[r2SCAN] trigonal Ti2Al2BaO8 (No. 147), zinc incorporated on the aluminum sublattice (Zn_Al), 1 in 4: total spin magnetic moment of the cell = 1 μ_B, max. atomic spin moment m_s = 0.182 μ_B